First-principles data

rhombohedral HgZn<sub>3</sub>S<sub>3</sub>Te (space group R3m, #160) (+0.8% uniaxial strain along [1-100]) was studied in HSE06, where its cell volume per atom equals 23.4 A^3/atom.
trigonal AlSiCN (space group P3m1, #156) (-3% biaxial strain in the (11-20) plane) was studied in vdW-DF3-opt1, where its energy relative to the unstrained structure equals 28.37 meV/atom and its average of the two in-plane principal stresses (tension taken as positive) equals -14.48 GPa.
Within PBEsol, orthorhombic MgRuGa (space group Cmcm, #63) is found to have a resistivity ρ at 300 K of 32.3 μΩ cm.
antiperovskite La<sub>3</sub>InO (+0.75% uniaxial strain along [110]) was studied in HSE06, where its cell volume per atom equals 26.3 A^3/atom.
trigonal In<sub>2</sub>Al<sub>2</sub>NSb<sub>3</sub> (space group P3m1, #156) was studied in PBEsol, where its θ<sub>D</sub>^el equals 224.1 K.
Within PET-OMat-S (machine-learned potential), Sr2CuAl (space group R3m) is found to have a cell volume per atom of 33.6 A^3/atom.
Within SevenNet-0 (machine-learned potential), monoclinic MgHfF<sub>6</sub> (space group C2/m, #12) (remark: doubtful; without LO-TO splitting) is found to have a highest optical phonon frequency at Γ of 657 cm^-1.
Within PBEsol, cubic HfAuAl (space group F-43m, #216) is found to have a Hill-averaged Poisson ratio of 0.297, an isotropic aggregate V<sub>P</sub> of 4.440 km s⁻¹, an aggregate shear-wave velocity V<sub>S</sub> of 2.385 km s⁻¹ and a θ<sub>D</sub>^el of 291.6 K.
rhombohedral BaPdCuGa (space group R3m, #160) was studied in HSE06, where its cell volume per atom equals 23.8 A^3/atom.
KSnH (space group Ama2) (-3% biaxial strain in the (001) plane, other dimensions held) was studied in r2SCAN (remark: without LO-TO splitting), where its highest optical phonon frequency at Γ equals 1557 cm^-1.
Within CHGNet 0.3.0 (machine-learned potential), monoclinic BaSrCaWO<sub>6</sub> (space group Cm, #8) is found to have a cell volume per atom of 15.0 A^3/atom.
trigonal Zn<sub>3</sub>S<sub>2</sub>Se (space group P3m1, #156) (+1.5% biaxial strain in the (0001) plane) was studied in PBEsol, where its lowest optical-branch frequency at the BZ center (negative for an imaginary mode) equals 58.33 cm^-1, its directionally averaged lattice thermal conductivity κ<sub>L</sub> at 300 K equals 15.90 W/(m·K), its κ<sub>lat</sub> ⊥ c at 300 K equals 16.85 W/(m·K), its lattice thermal conductivity in the c direction at 300 K equals 14.01 W/(m·K) and its lattice thermal conductivity (κ<sub>xx</sub> + κ<sub>yy</sub> + κ<sub>zz</sub>)/3 at 300 K with one isotope per element equals 16.65 W/(m·K).